| Crystal | System | Functional | Remark | Final-state partial charge on N from Bader analysis, including the charge of the core hole [e] | ΔN<sub>Bader</sub> of the adsorbate (core-hole state minus ground state, overestimates charge transfer) |
|---|---|---|---|---|---|
| dehydrated amorphous SiO<sub>2</sub> with strained, exposed Si sites and 1.4 free OH/nm² | N atom (bonded to C and N) of intact adsorbed 1,2,4-triazole, 0.69 nm⁻² coverage | r2SCAN on r2SCAN+rVV10 geometries | one small patch, and a learned potential made the glass; the surface is metastable, as it has a lower form; less sure, as electrons probably drifted into a level that the hole pulls down | -0.69 | 0.14 |